First-principles data

r²SCAN+U+rVV10 predicts that trigonal Br₆InNiTl (P312) has a Ni-site μ_spin magnitude (incl. SOC) of 1.64 μB.

r2SCAN meta-GGA gives KHgF6 (P-1) a Hg-site μ_spin magnitude (incl. SOC) of 0.21 μB.

r2SCAN meta-GGA predicts that tetragonal GaIrNiV (I-4m2) has a V-site μ_spin magnitude (incl. SOC) of 0.62 μB, a Ni-site μ_spin magnitude (incl. SOC) of 0.37 μB and a net spin moment μ_S from a spin-orbit calculation of 0.99 μB per formula unit.

r²SCAN+rVV10 gives rhombohedral K₄Pu₃ScTe₈ (R-3m) a Pu-site μ_spin magnitude (incl. SOC) of 4.79 μB and a net spin moment μ_S from a spin-orbit calculation of 14.59 μB per formula unit.

r2SCAN meta-GGA gives orthorhombic CeH₅Pt (Imm2) a Ce-site μ_spin magnitude (incl. SOC) of 0.97 μB.

r²SCAN+U gives Co2Fe3W(PO4)6 (R3) a Co-site μ_spin magnitude (incl. SOC) of 2.67 μB, a Fe-site μ_spin magnitude (incl. SOC) of 4.01 μB, a W-site μ_spin magnitude (incl. SOC) of 0.42 μB and a net spin moment μ_S from a spin-orbit calculation of 4.05 μB per formula unit.

r²SCAN+rVV10 gives monoclinic NaNp₃Rb₂S₈ (Pc) a S-site μ_spin magnitude (incl. SOC) of 0.10 μB and a net spin moment μ_S from a spin-orbit calculation of 7.64 μB per formula unit.

r²SCAN+rVV10 predicts that monoclinic In₂SnTe₄U (P2/m) has a U-site μ_spin magnitude (incl. SOC) of 2.31 μB.

r²SCAN+U predicts that monoclinic F₈Pb₂V (C2/m) has a V-site μ_spin magnitude (incl. SOC) of 0.77 μB.

r²SCAN+U gives Li3PuCl7 (Cm) a Pu-site μ_spin magnitude (incl. SOC) of 3.68 μB and a net spin moment μ_S from a spin-orbit calculation of 3.85 μB per formula unit.

r2SCAN meta-GGA gives NiRhPtAl (I-4m2) a Ni-site μ_spin magnitude (incl. SOC) of 0.99 μB, a Rh-site μ_spin magnitude (incl. SOC) of 0.39 μB, a Pt-site μ_spin magnitude (incl. SOC) of 0.17 μB and a net spin moment μ_S from a spin-orbit calculation of 1.46 μB per formula unit.

r2SCAN meta-GGA gives orthorhombic HfIrTiZr (Imm2) a Zr-site μ_spin magnitude (incl. SOC) of 0.19 μB and a Ti-site μ_spin magnitude (incl. SOC) of 0.46 μB.

r²SCAN+rVV10 gives monoclinic Cl₆Cu₂Fr₂Na (C2/m) a Cu-site μ_spin magnitude (incl. SOC) of 0.33 μB and a net spin moment μ_S from a spin-orbit calculation of 0.99 μB per formula unit.

r²SCAN+rVV10 predicts that monoclinic Rb₂Se₆U₂Zr (C2/m) has a U-site μ_spin magnitude (incl. SOC) of 2.36 μB, a Zr-site μ_spin magnitude (incl. SOC) of 0.28 μB and a net spin moment μ_S from a spin-orbit calculation of 5.78 μB per formula unit.

r2SCAN meta-GGA gives rhombohedral NiRu₂Sc₄Sn (R-3m) a Ni-site μ_spin magnitude (incl. SOC) of 0.56 μB, a Ru-site μ_spin magnitude (incl. SOC) of 0.28 μB and a net spin moment μ_S from a spin-orbit calculation of 0.79 μB per formula unit.

r²SCAN+rVV10 predicts that AgPb3Br6Cl2 (C2/m) has an Ag-site μ_spin magnitude (incl. SOC) of 0.24 μB and a net spin moment μ_S from a spin-orbit calculation of 0.92 μB per formula unit.

r²SCAN+U gives orthorhombic bismuth ferrite a Fe-site μ_spin magnitude (incl. SOC) of 3.95 μB.

r²SCAN+rVV10 gives K3MnNp2Te6 (C2/m) a Mn-site μ_spin magnitude (incl. SOC) of 4.52 μB, a Np-site μ_spin magnitude (incl. SOC) of 3.48 μB and a net spin moment μ_S from a spin-orbit calculation of 11.77 μB per formula unit.

r2SCAN meta-GGA predicts that tetragonal Pd₉Pt₂Rh (P4/mmm) has a Rh-site μ_spin magnitude (incl. SOC) of 1.22 μB, a Pt-site μ_spin magnitude (incl. SOC) of 0.26 μB and a net spin moment μ_S from a spin-orbit calculation of 4.57 μB per formula unit.

r²SCAN+rVV10 gives orthorhombic AgBaGdSeTe₂ (Cmcm) a Gd-site μ_spin magnitude (incl. SOC) of 6.98 μB.

r²SCAN+rVV10 gives monoclinic Np₃Pb₂S₈ (C2/m) a Np-site μ_spin magnitude (incl. SOC) of 2.74 μB.

r2SCAN meta-GGA gives orthorhombic Rb₂CmNb₂O₇ (Cmcm) a size of the spin moment μ_S per curium atom with spin-orbit interaction included of 6.25 μB.

r²SCAN+rVV10 gives monoclinic AcK₂NpTe₄ (P2/m) a Np-site μ_spin magnitude (incl. SOC) of 3.74 μB.

r2SCAN meta-GGA predicts that orthorhombic Am₂N₄P (Pnma) has a N-site μ_spin magnitude (incl. SOC) of 0.16 μB and a net spin moment μ_S from a spin-orbit calculation of 10.67 μB per formula unit.